DFT results

PBEsol on r²SCAN geometries gives amorphous TiB<sub>2</sub> with one added W atom (seeded in the largest open-volume sites and relaxed, site-averaged) (remark: not checked against measurements; a learned potential made the glass; the glass settled further at some sites; an estimate, as the glass settled further at some sites) an insertion energy relative to bulk W of -0.51 eV. RPBE on r²SCAN geometries gives the gold interstitial (Au<sub>i</sub>) in Ta<sub>2</sub>AlC (P6<sub>3</sub>/mmc) (remark: not checked against measurements) a heat of solution of Au from bulk gold of 1.37 eV. PBEsol on r²SCAN geometries gives Mo on Ta's site in Ta4N5 (I4/m) (rich limits set by the pure elements or spontaneous vacancies, ignoring other compounds) (remark: not checked against measurements) a solution energy of Mo under Ta-rich conditions, relative to bulk Mo of 1.77 eV and a solution energy of Mo under N-rich conditions, relative to bulk Mo of -1.06 eV. HSE06 on r²SCAN geometries predicts that an extra La atom in densified amorphous SiO2 (charge +1, Fermi level at mid-gap, mean over cells' lowest sites) (remark: not checked against measurements; the glass is a bond-switching model) has a solution energy relative to a free La atom of -5.74 eV. PBEsol on r²SCAN geometries predicts that a bismuth-on-nitrogen substitution (Bi<sub>N</sub>) in MoN (molybdenum mononitride) (Pnma) (remark: not checked against measurements; the perfect host can distort, which makes this less sure) has a Bi impurity formation energy, referenced to bulk Bi and N<sub>2</sub> of 10.88 eV. PBEsol on r²SCAN geometries predicts that a zinc-on-oxygen substitution (Zn<sub>O</sub>) in IrO<sub>2</sub> (iridium oxide) (P4<sub>2</sub>/mnm) (chemical potentials bounded by the elemental phases or spontaneous vacancy formation, competing compounds not considered) (remark: not checked against measurements) has a solution energy of Zn under Ir-rich conditions, relative to bulk Zn of 3.17 eV and a solution energy of Zn under O-rich conditions, relative to bulk Zn of 4.50 eV. PBEsol on r²SCAN geometries predicts that a manganese-on-nitrogen substitution (Mn<sub>N</sub>) in VN (vanadium nitride) (P-6m2) (chemical potentials bounded by the elemental phases or spontaneous vacancy formation, competing compounds not considered) (remark: not checked against measurements) has a solution energy of Mn under V-rich conditions, relative to bulk Mn of 4.48 eV and a solution energy of Mn under N-rich conditions, relative to bulk Mn of 7.23 eV. PBE0-D3(BJ) on r²SCAN+rVV10 geometries predicts that one N2 molecule in non-crystalline GeS<sub>2</sub> (lowest-energy site in one cell, centered 3.3 Å from the nearest atom of the pristine glass, shortest contact N–Ge 2.98 Å) (remark: not checked against measurements; a learned potential made the glass) has an energy of solution from the gas phase (negative if energetically favourable) of -0.18 eV. r²SCAN on r²SCAN+rVV10 geometries predicts that one He atom in non-crystalline La<sub>2</sub>Si<sub>2</sub>O<sub>7</sub> (lowest-energy site in one cell, centered 2.55 Å from the nearest atom of the pristine glass, shortest contact He–O 2.59 Å) (remark: not checked against measurements; a learned potential made the glass) has an energy of solution from the gas phase (negative if energetically favourable) of 0.11 eV. r²SCAN+rVV10 on r²SCAN geometries gives amorphous ZrO<sub>2</sub> with one added Rh atom (q = -1, midgap Fermi level, mean over the most stable site in each supercell) (remark: not checked against measurements; a learned potential made the glass) an insertion energy relative to bulk Rh of 2.97 eV and a solution energy relative to a free Rh atom of -2.81 eV. PBEsol on r²SCAN geometries gives a nickel-on-aluminum substitution (Ni<sub>Al</sub>) in Ru<sub>2</sub>Al<sub>3</sub> (I4/mmm) (lowest-energy inequivalent site) (remark: not checked against measurements) a dissolution energy of Ni with elemental bulk Ni and Al as reference states of 1.59 eV. PBEsol on r²SCAN geometries gives a cadmium-on-aluminum substitution (Cd<sub>Al</sub>) in V<sub>2</sub>AlC (vanadium aluminum carbide) (P6<sub>3</sub>/mmc) (remark: not checked against measurements) a dissolution energy of Cd with elemental bulk Cd and Al as reference states of 1.11 eV.